DFT results

Ti3AlN4 (space group P3m1), (11-20) surface, 8.0 Å film by GGA-PBE => vacuum work function 3.44 eV
L12 La$_{3}$In (111) surface, slab thickness = 5.9 Å by r2SCAN meta-GGA => surface energy 0.77 J m-2